Computed values

Q: What does RPBE ΔSCF on r2SCAN+rVV10 geometries give for a Cl atom (bonded to 3 Cu of the surface) of reacted MoOCl4 (split into Cl3MoO (on Cu) and Cl (on Cu)) on Cu(111) (clean surface) (coverage 1.14 × 10¹⁴ cm⁻²) (remark: its lab check passed, but had no case like this; other products may be lower)?
A: The Fermi-referenced Cl 2p3/2 XPS binding energy calibrated to a single measured peak is 198.28 eV.

Task: estimate the r2SCAN ΔSCF on r2SCAN+rVV10 geometries result for a Cl atom (bonded to Mo, and to Ge of the surface) of intact adsorbed MoO2Cl2 on clean Ge(100)-p(2×2) surface with asymmetric dimers (coverage 0.78 × 10¹⁴ cm⁻²) (remark: its lab check passed, but had no case like this).
Answer: Cl 2p3/2 binding energy (referenced to the vacuum level of the adsorbate-free surface, calibrated to one measured line) 203.84 eV

Q: What does HSE06 ΔSCF on r2SCAN+rVV10 geometries give for a Cl atom (in Cl3H3MoN2; bonded to Mo; accepting 2 H bonds from O) of the adsorbed product of the step O-MoCl4* + N2H4 → O-MoCl3(NHNH2)* + HCl (earlier: MoCl5 binds at O-H and loses Cl as HCl) on α-cristobalite SiO2(101) with 4.9 single silanols per nm² (coverage 0.61 per nm²) (remark: its lab check passed, but had no case like this; the product may have lower forms)?
A: The Cl 2p3/2 binding energy (referenced to the vacuum level of the adsorbate-free surface, calibrated to one measured line) is 204.09 eV.

Q: What does PBEsol ΔSCF on r2SCAN+rVV10 geometries give for a Cl atom (bonded to Mo) of intact adsorbed MoCl5 on bare NiAl(110) (coverage 1.08 per nm²) (remark: its lab check passed, but had no case like this; may be in another magnetic state; a charge-transfer final state, so the main line may lie higher)?
A: The Fermi-referenced Cl 2p3/2 XPS binding energy calibrated to a single measured peak is 196.80 eV.

Q: What does r2SCAN ΔSCF on r2SCAN+rVV10 geometries give for a Cl atom (bonded to 3 Ru of the surface; one of 2 alike) of reacted Cl2 (split into 2 × Cl (on Ru)) on Ru(0001)-p(2×2)-O (θ = 1/4, hcp sites) (coverage 0.99 × 10¹⁴ cm⁻²) (remark: other products may be lower)?
A: The Fermi-referenced Cl 2p3/2 XPS binding energy calibrated to a single measured peak is 198.50 eV.

Q: What does PBEsol ΔSCF on r2SCAN+rVV10 geometries give for a Cl atom (bonded to 3 Mo of the surface; one of 3 alike) of reacted MoOCl4 (split into ClMoO (on Mo) and 3 × Cl (on Mo)) on Mo(110) (clean surface) (coverage 0.89 × 10¹⁴ cm⁻²) (remark: its lab check passed, but had no case like this; other products may be lower)?
A: The Fermi-referenced Cl 2p3/2 XPS binding energy calibrated to a single measured peak is 199.39 eV.

Task: estimate the PBEsol ΔSCF on r2SCAN+rVV10 geometries result for a Cl atom (bonded to Zr, and to Al of the surface; one of 2 alike) of intact adsorbed ZrCl4 on Al(111) (clean surface) (coverage 0.91 × 10¹⁴ cm⁻²) (remark: its lab check passed, but had no case like this).
Answer: Fermi-referenced Cl 2p3/2 XPS binding energy calibrated to a single measured peak 198.95 eV

Task: estimate the PBEsol ΔSCF on r2SCAN+rVV10 geometries result for a Cl atom (in ClH2Si; bonded to Si, and to Ga of the surface) of reacted SiH2Cl2 (split into ClH2Si (on Ga and N) and Cl (on Ga)) on clean (10-10)-oriented GaN surface (coverage 1.01 × 10¹⁴ cm⁻²) (remark: its lab check passed, but had no case like this; other products may be lower).
Answer: Cl 2p3/2 binding energy (referenced to the vacuum level of the adsorbate-free surface, calibrated to one measured line) 205.10 eV

Task: estimate the PBEsol ΔSCF on r2SCAN+rVV10 geometries result for a Cl atom (bonded to Ta of the surface) of reacted HCl (split into Cl (on Ta) and H (on Ta)) on structurally distorted (100)-oriented cubic TaN with a bare surface (coverage 0.65 × 10¹⁴ cm⁻²) (remark: its lab check passed, but had no case like this; the thin slab distorts; the surface is metastable, as it has a lower form; the slab is probably too thin, so it may be 0.4 eV off; other products may be lower).
Answer: Fermi-referenced Cl 2p3/2 XPS binding energy calibrated to a single measured peak 198.38 eV

Task: estimate the PBEsol ΔSCF on r2SCAN+rVV10 geometries result for a Cl atom (bonded to B) of intact adsorbed BCl3 on p(2×2)-O/Ir(111) (0.25 ML, fcc hollow) (coverage 0.98 × 10¹⁴ cm⁻²) (remark: its lab check passed, but had no case like this; partly dissociated, with a bond stretched by over 18%; a bond of the surface opens).
Answer: Fermi-referenced Cl 2p3/2 XPS binding energy calibrated to a single measured peak 198.54 eV

Task: estimate the HSE06 ΔSCF on r2SCAN+rVV10 geometries result for a Cl atom (bonded to Hf of the surface) of reacted HfCl4 (split into Cl3Hf (on Hf and O) and Cl (on Hf)) on hydroxylated m-HfO2(-111) with terminal and bridging OH coverages of 2.3 and 2.3 nm⁻² (coverage 0.76 × 10¹⁴ cm⁻²) (remark: its lab check passed, but had no case like this; other products may be lower).
Answer: Cl 2p3/2 binding energy (referenced to the vacuum level of the adsorbate-free surface, calibrated to one measured line) 202.53 eV

Q: What does PBEsol ΔSCF on r2SCAN+rVV10 geometries give for a Cl atom (bonded to Ti; one of 4 alike) of intact adsorbed TiCl4 on TiN(111) covered by 2/3 ML O + 1/3 ML OH, both on the N sites that continue the bulk lattice (coverage 1.08 × 10¹⁴ cm⁻²) (remark: its lab check passed, but had no case like this; an idealized termination)?
A: The Fermi-referenced Cl 2p3/2 XPS binding energy calibrated to a single measured peak is 197.97 eV.

Task: estimate the HSE06 ΔSCF on r2SCAN+rVV10 geometries result for a Cl atom (no bond to the surface; accepting 3 H bonds from O) of reacted SiMeCl3 (split into CH3Cl2Si (on O) and Cl (with no bond to the surface)) on amorphous Al2O3 with 7.2 OH groups/nm² (coverage 0.90 × 10¹⁴ cm⁻²) (remark: its lab check passed, but had no case like this; one small patch, and a learned potential made the glass; the surface is metastable, as it has a lower form; other products may be lower).
Answer: Cl 2p3/2 binding energy (referenced to the vacuum level of the adsorbate-free surface, calibrated to one measured line) 203.05 eV

Task: estimate the PBEsol ΔSCF on r2SCAN+rVV10 geometries result for a Cl atom (in Cl4Ta; bonded to Ta) of reacted TaCl5 (split into Cl4Ta (on Si and Ti) and Cl (on Ti)) on bare (001) surface of C54-TiSi2 (coverage 0.64 × 10¹⁴ cm⁻²) (remark: its lab check passed, but had no case like this; the thin slab distorts; the surface is metastable, as it has a lower form; other products may be lower).
Answer: Fermi-referenced Cl 2p3/2 XPS binding energy calibrated to a single measured peak 198.84 eV

Q: What does PBEsol ΔSCF on r2SCAN+rVV10 geometries give for a Cl atom (bonded to Mo, and to Mg of the surface) of intact adsorbed MoO2Cl2 on clean (100)-oriented MgO surface (coverage 0.71 × 10¹⁴ cm⁻²) (remark: its lab check passed, but had no case like this; a bond of the surface opens)?
A: The Cl 2p3/2 binding energy (referenced to the vacuum level of the adsorbate-free surface, calibrated to one measured line) is 203.25 eV.

Task: estimate the r2SCAN ΔSCF on r2SCAN+rVV10 geometries result for a Cl atom (bonded to Si; one of 2 alike) of gaseous dichlorodimethylsilane (SiMe2Cl2) (isolated molecular species).
Answer: EB(Cl 2p3/2) (E_vac = 0, calibrated to one experimental line) 205.82 eV, Cl 2p3/2 core-electron binding energy shift (ΔCEBE) relative to Cl bound to H in an isolated HCl molecule -1.57 eV, Cl 2p3/2 binding-energy shift excluding final-state relaxation, relative to Cl bound to H in gaseous HCl -0.47 eV and screening term in ΔEB(Cl 2p3/2) relative to H-bound Cl in HCl(g) -1.10 eV